Simulation summary

When SrMg3SnN4 (#8) is calculated with SevenNet-0 (machine-learned potential), the ΔE_f is -0.61 eV/atom.
When MgHg2S3 (Imm2) is calculated with GGA-PBEsol, the ΔE_f is -0.60 eV/atom.
We ran r2SCAN+D3(BJ) on Mg2ZrO4 (#55) and found that its ΔE_f is -3.23 eV/atom.
We ran r²SCAN on Y3MoRu4 (#123) and found that its ΔE_f is -0.17 eV/atom.
We ran GGA-PBEsol on La2InCd (P4/mmm) and found that its ΔE_f is -0.41 eV/atom.
When wurtzite MgSe is calculated with RPA@r2SCAN, the ΔE_f is -1.52 eV/atom. In experiments on MgSe (NaCl type (B1), Fm-3m), the formation enthalpy is -272 kJ/mol, or -1.41 eV/atom (298 K).
When W2MoPt (#47) is calculated with r²SCAN, the ΔE_f is 0.11 eV/atom.
When ZrPt2S2Se4 (P3m1) is calculated with optB88-vdW (remark: doubtful: it includes the strain energy of another functional's geometry), the ΔE_f is -0.78 eV/atom.
When Cs2SiAs2 (Ibam) is calculated with r2SCAN+D4 (remark: doubtful: it includes the strain energy of another functional's geometry), the ΔE_f is -0.59 eV/atom.
We ran r²SCAN on ordered Ba0.5Ca0.5Mg3La2 (#139) and found that its ΔE_f is -0.09 eV/atom.
We ran r²SCAN on Ru3AuAl4 (#47) and found that its ΔE_f is -0.73 eV/atom.
When BaBi2B2O7 (#155) is calculated with r2SCAN+D3(BJ)-ATM, the ΔE_f is -2.18 eV/atom.